Crystal, System, Method, Remark, Nuclear quadrupole coupling constant C_Q of ¹⁷O [MHz]
low-density a-InGaZnO4 (ρ = 4.75 g/cm³), "O atom (bonded to 2 Ga and 1 Zn; 2.22 Å from the defect) at interstitial H (charge -1; as a hydroxyl; nearest metals In at 2.7 Å, In at 2.8 Å, In at 2.8 Å, Ga at 2.8 Å and Ga at 2.9 Å)", HSE06 on r²SCAN geometries, "such values missed their lab check; a learned potential made the glass; it may ionize in a larger cell; metals trap two of the electrons, and in HSE06 such forms are almost never as stable as charge +1; includes a lasting rearrangement of the glass", 5.20